Simulation summary

Formula & Space group & System & Theory & Remark & Result \\
\hline
amorphous In-Ga-Zn oxide (In:Ga:Zn = 2:1:3) & - & O atom (bonded to 2 In and 1 Zn; 3.36 Å from the defect) at an O vacancy (charge +2; the missing O was bonded to 2 In and 1 Zn; nearest metals Zn at 2.3 Å, In at 2.3 Å, In at 2.8 Å, In at 3.1 Å and In at 3.2 Å) & DFT (r2SCAN) & such values missed their lab check; a learned potential made the glass & C_Q(¹⁷O) 5.73 MHz; EFG tensor asymmetry 0.76 \\
amorphous indium zinc oxide with an atomic In:Zn ratio of 2:1 & - & Zn atom (bonded to 4 O at 1.91 to 2.07 Å), pristine structure from quench run 4 & DFT (r2SCAN) & such values missed their lab check; a learned potential made the glass & C_Q(⁶⁷Zn) -23.6 MHz; EFG tensor asymmetry 0.74 \\
hydroxyl-terminated α-Al$_2$O$_3$(0001) at a bridging OH coverage of 15.3 nm⁻² & - & C atom (in a molecule with no bond to the surface; bonded to 3 H and C; one of 3 alike) of intact adsorbed tBuCOOH, at a coverage of 0.73/nm² & r2SCAN ΔSCF on r2SCAN+rVV10 geometries & not checked against measurements & core-level C 1s binding-energy shift (relative to C bonded to 3 H and C in gaseous tBuCOOH, a mean over 3 such atoms) -0.85 eV; initial-state part of the C 1s shift (relative to C bonded to 3 H and C in gaseous tBuCOOH, a mean over 3 such atoms) -0.23 eV; final-state (screening) part of the C 1s shift (relative to C bonded to 3 H and C in gaseous tBuCOOH, a mean over 3 such atoms) -0.62 eV \\
amorphous gallium zinc oxide with an atomic Ga:Zn ratio of 5:1 & - & Ga atom (bonded to 4 O; 2.67 Å from the defect) at an O vacancy holding two H (charge 0; as two H on metals; the missing O was bonded to 2 Ga and 1 Zn; nearest metals Ga at 1.7 Å, Ga at 1.9 Å, Zn at 2.0 Å, Ga at 3.0 Å and Ga at 3.2 Å) & DFT (r2SCAN) & such values missed their lab check; a learned potential made the glass & ⁷¹Ga QCC (C_Q) 17.4 MHz; EFG tensor asymmetry 0.43 \\
TaN & P-62m & dissolved Na, rich limits set by the pure elements or spontaneous vacancies, ignoring other compounds & RPBE on r2SCAN geometries & the same calculation in r2SCAN missed its lab check; may not be converged with the cell's size; this route is in doubt & Ta-rich equilibrium activation enthalpy of diffusion via V_Ta, with its most stable site as the zero of energy 6.38 eV; Q (V_Ta mechanism, equilibrium, N-rich, from the most stable site) 4.41 eV \\
Er-substituted polar orthorhombic HfO$_2$ with Er on 6.25% of cation sites and 1.56% of the O sites vacant to compensate it & - & epitaxially strained to the (001) plane of the polar phase at -2% biaxial strain, in its own lowest-energy orientation, single Hf$_{30}$Er$_2$O$_{63}$ SQS & DFT (r2SCAN) & not checked against measurements & short lattice constant of the pseudocubic cell 4.943 Å; intermediate pseudocubic lattice parameter 5.155 Å; maximum pseudocubic lattice parameter 5.281 Å \\
tetragonal SrTiO$_3$(001) (SrO termination), clean at the outset, after O→Br exchange of 0.8 O per nm² with 2 Br per O removed & - & reaction O(surface) + Br2(g) → 2 Br(surface) + 1/2 O2(g), periodic surface cell, 1.21 nm² in area & rev-vdW-DF2//r2SCAN+rVV10 & not checked against measurements & mean reaction energy between zero coverage and this coverage -2.06 eV \\
gaseous ZnH(OiPr) & - & name: hydrido(isopropoxo)zinc & binary-encounter-Bethe (BEB) theory on Hartree-Fock orbitals with an ωB97M-V threshold & this method missed its lab check & peak total electron-impact ionisation cross-section 12.5 Å² \\
Pt(111) with adsorbed Pt(CH$_2$CCH$_2$) & - & - & rev-vdW-DF2 & - & shortest Pt_ads–Pt_surf distance 2.58 Å; shortest adsorbate-to-substrate C–Pt bond distance 2.02 Å; longest intra-adsorbate Pt-C bond length 2.23 Å; longest intra-adsorbate C-H bond length 1.10 Å; longest intra-adsorbate C-C bond length 1.49 Å \\
rutile germanium dioxide & P4$_2$/mnm & As$_\text{Ge}$–V$_\text{Ge}$ center, charge -2, spin 1/2, about C1 symmetry, nucleus: As with 6 O at 1.71 to 1.93 Å, part of the defect, 4.41 Å from the atom with the most spin & DD-PBE0 on HSE06 geometries & the isotropic part lacks core polarization & Fermi contact hyperfine constant of ⁷⁵As -0.47 MHz; ⁷⁵As anisotropic hyperfine constant b (A∥ = a + 2b) 0.14 MHz \\
polar orthorhombic ZrO$_2$ (space group Pca2_1) with 12.5% of the cations replaced by Sc and 6.25% by W & - & no applied stress, one quasirandom Zr$_{26}$Sc$_4$W$_2$O$_{64}$ supercell, lowest-energy route found for polarity inversion of 32 f.u., path unconstrained & HSE06 on r2SCAN+rVV10 geometries & not checked against measurements & polarisation switching barrier 9.9 meV per formula unit \\
protonolysis reaction GeH$_3$NH$_2$(g) + NH$_3$(g) → GeH$_2$(NH$_2$)$_2$(g) + H$_2$(g) & - & - & ωB97X-D3(BJ) & - & entropy of activation at 298 K and 1 bar (singlet pathway, from separated reactants) -151.6 J/(mol K); ΔZPVE from the separated reactants to the singlet TS -3.5 kJ/mol \\
the aqueous cleavage of the Si-Cl bond of Si(SiH3)3-Cl (a cluster model of silicon after a halogen's etch) by F⁻ & - & 2 further explicit waters, etchant at 1 mol/L, associative path & PBE0-D3(BJ)/SMD//B3LYP-D4 & this method missed its lab check; no saddle was found, so a constrained structure stands in for it & ΔG of TS2 vs. separated reactants (Si–Cl cleavage, 25 °C) -25.3 kJ/mol \\
cluster of 5 Fe atoms on Si(111) with each top Si atom bonded to one CH$_3$ & - & without surface reaction & r2SCAN+rVV10 & this method missed its lab check; may include a change of the surface itself; an atom lies within the surface; the lowest form lies wholly beneath the top layer; the two forms lie at unlike depths, so it's no preference of shape; the flat form isn't level & heaped or upright minus flat-lying energy difference 4.90 eV \\
a-In–Ga–Zn–O with cation ratio In:Ga:Zn = 2:3:1 & - & O atom (bonded to 1 In and 2 Ga; 2.45 Å from the defect) at interstitial H (charge +1; as a hydroxyl; nearest metals Zn at 2.3 Å, Zn at 2.4 Å, Ga at 2.4 Å, Ga at 2.5 Å and In at 3.0 Å) & DFT (r2SCAN) & not checked against measurements; a learned potential made the glass; without the cell's charged background, about 0.2 eV higher per unit of positive charge; with the core hole its sign may differ & initial-state contribution to the O 1s binding energy shift from the average over O atoms in the defect-free film -0.23 eV; ΔE$_B$(O 1s, initial state) with respect to the same site in the defect-free cell 0.02 eV \\
cleavage of the Si–O bond by HF in water for the SiF$_3$-OSiH$_3$ cluster model of SiO$_2$ & - & no further explicit solvent waters, etchant at 1 M, associative pathway & ωB97M-V/SMD//B3LYP-D4 & this method missed its lab check; no saddle was found, so a constrained structure stands in for it & TS2 electronic energy (Si-O bond breaks, vs. free reactants) -16.7 kJ/mol \\